Q: What does PBEsol give for the band of the symmetric C-H stretch of CH3 bonded to Ge (one mode per cell) at the reacting site after the step SiH3CH3(g) → SiH3* + CH3* (at neighbouring atoms of two dimers in one row (bare Ge and bare Ge)) on otherwise H-terminated Si(001)-2×1 (A_cell = 2.4 nm²) (remark: the product may have lower forms)?
A: The mean bond distance of the stretching bonds is 1.101 angstrom.

Task: estimate the rev-vdW-DF2 result for the band of the antisymmetric Si-O stretch of O bonded to two Si (one mode per cell) at the reacting site after the step O-H* + Si(nPr)(OMe)3 → O-Si(nPr)(OMe)2* + MeOH on α-cristobalite SiO2(101) with 4.9 single silanols per nm² (1.6 nm² cell) (remark: the product may have lower forms).
Answer: mean bond distance of the stretching bonds 1.629 angstrom

Q: What does r2SCAN+rVV10 give for the band of the N-C stretch of CH2 bonded to C and N (mixed with the rock of CH3 bonded to N; rock of CH3 bonded to C; the 2nd highest in wavenumber of 3 such; 2 modes per cell) at the reacting site after the step Hf(NEtMe)4 → Hf(NEtMe)3* + NEtMe* on bare (0001)-oriented β-Si₃N₄ surface (A_cell = 1.5 nm²) (remark: the product may have lower forms)?
A: The mean bond distance of the stretching bonds is 1.470 angstrom, the longitudinal interatomic force constant (Cartesian IFC) of the bond is 16.4 eV/Å² and the share of the assigned vibration in the band is 21 %.